DFT results

formula  space group  system  functional  remark  result
cubic Mn7CdO12  -  neutral oxygen vacancy defect, 40-atom simulation cell  PBEsol  -  D(E) averaged from about 0.4 eV below to about 0.4 eV above EF 0.382 states/eV per atom; spin polarization near the Fermi level -3.39 %; total spin magnetic moment of the cell 53.47 Bohr magnetons; maximum spin magnetic moment on a single atom 3.613 Bohr magnetons
Zr6SiSb2  P31m  -  r²SCAN+SOC  -  D(E) averaged from about 0.4 eV below to about 0.4 eV above EF 0.554 states/eV per atom
tetragonal Ca3ZrPd4(110)  P4/mmm  thickness t = 9.6 Å  r2SCAN  -  surface energy 0.89 J/m2
trigonal ordered Sr0.5Ca0.5ZnSi(11-20)  P-3m1  thickness t = 4.2 Å  HSE06  doubtful: it includes the strain energy of another functional's geometry  surface energy 0.98 J/m2
cubic Cu4InSb  F-43m  -  r2SCAN  -  V/N 15.4 Å³ per atom
tetragonal Ca5Mg4Y(101)  P4/mmm  thickness t = 11.4 Å  PBEsol  -  surface energy 0.71 J/m2
LuLi4Ag  P6/mmm  -  SOGGA  -  D(E) averaged from about 0.4 eV below to about 0.4 eV above EF 0.597 states/eV per atom
tetragonal MgZrZn2(110)  P4/mmm  thickness t = 8.7 Å  r2SCAN  -  work function Φ 3.85 eV
tetragonal Sc3PdNi2(110)  P4/mmm  thickness t = 6.7 Å  r2SCAN  -  surface energy 1.40 J/m2
tetragonal BaAg3In(100)  I4mm  thickness t = 5.0 Å  HSE06  -  computed bandgap energy 0.00 eV
NiCo2Ge2  P-6m2  (11-20) surface, 7.7 Å film  HSE06  not the ground state  magnetic moment per atom 0.72 μ_B/atom
Pt  -  thin film exposing the (111) face, ~9 Å thick, outermost Pt replaced by Pd  LDA  -  D(E) averaged from about 0.2 eV below to about 0.2 eV above EF 2.066 states/eV per atom
GdPdBi  -  thin film exposing the (110) face, ~12 Å thick, outermost Gd replaced by La  HSE06  -  work function Φ 3.10 eV
TbRh2B2C  I4/mmm  (100) surface, 7.5 Å film  PBEsol  -  D(E) averaged from about 0.2 eV below to about 0.2 eV above EF 1.343 states/eV per atom; spin polarization near the Fermi level -75.34 %; maximum spin magnetic moment on a single atom 5.879 Bohr magnetons
orthorhombic ordered In0.75Al0.25As0.75Sb0.25  Pmm2  neutral antimony vacancy defect, 32-atom supercell, referenced to the pure elements  optB86b-vdW  doubtful: it includes the strain energy of another functional's geometry  ΔEf 2.55 eV
tetragonal V2Se  P4/nmm  free-standing 2D crystal, thickness of 2 layers  rVV10  -  computed bandgap energy 0.00 eV